DFT results

Task: estimate the r2SCAN result for orthorhombic Ga3AuSr in Cmcm, no. 63.
Answer: single-crystal elastic constant C44 32.9 GPa, single-crystal elastic constant C55 45.3 GPa and single-crystal elastic constant C66 39.3 GPa